DFT results

According to r2SCAN+D3(BJ), the (11-20) surface of MgGeN2 [P3m1] (8.1 Å film) has a surface energy per unit area of 1.48 J m-2.